{"formula": "gaseous LaCl2(NEt2)", "case": "name: dichloro(diethylamido)lanthanum", "xc": "ωB97X-D3(BJ)", "central atom–ligand distance d(La–Cl) [Å]": 2.632, "R_La–N [Å]": 2.245, "Cl–La–Cl valence angle [degrees]": 123, "narrowest Cl–La–N angle [degrees]": 115, "maximum Cl–La–N valence angle [degrees]": 121}